Computed values

clean Ru(0001) surface, I atom (bonded to 3 Ru of the surface; one of 2 alike) of reacted SiH2I2 (split into Si (on Ru), 2 × H (on Ru) and 2 × I (on Ru)), coverage = 0.99/nm2 / RPBE ΔSCF on r²SCAN+rVV10 geometries (remark: its lab check passed, but had no case like this; other products may be lower) / iodine 3d5/2 electron binding energy below the Fermi level after calibration against a single experimental peak 619.96 eV
bare Si(100), with buckled dimers (p(2×2)), I atom (bonded to Si of the surface) of reacted TiI4 (split into I3Ti (on Si) and I (on Si)), coverage 0.85 per nm² / PBEsol ΔSCF on r²SCAN+rVV10 geometries (remark: its lab check passed, but had no case like this; other products may be lower) / I 3d5/2 binding energy (referenced to the vacuum level of the adsorbate-free surface, calibrated to one measured line) 624.38 eV
bare Cu(111), I atom (bonded to Zr, and to Cu of the surface; one of 2 alike) of intact adsorbed ZrI4, coverage 1.14 per nm² / r²SCAN ΔSCF on r²SCAN+rVV10 geometries (remark: its lab check passed, but had no case like this) / iodine 3d5/2 electron binding energy below the Fermi level after calibration against a single experimental peak 619.62 eV
amorphous Al2O3 with 7.2 OH per nm², I atom (bonded to Si; accepting an H bond from O; one of 3 alike) of intact adsorbed SiI4, coverage 0.90 per nm² / HSE06 ΔSCF on r²SCAN+rVV10 geometries (remark: its lab check passed, but had no case like this; one small patch, and a learned potential made the glass; the surface is metastable, as it has a lower form; at best metastable, as a reacted form is lower) / I 3d5/2 binding energy (referenced to the vacuum level of the adsorbate-free surface, calibrated to one measured line) 624.42 eV
bare NiAl(110), I atom (bonded to Ti, and to Al of the surface; one of 2 alike) of intact adsorbed TiI4, coverage 1.08 per nm² / PBEsol ΔSCF on r²SCAN+rVV10 geometries (remark: its lab check passed, but had no case like this; at best metastable, as a reacted form is lower) / iodine 3d5/2 electron binding energy below the Fermi level after calibration against a single experimental peak 619.47 eV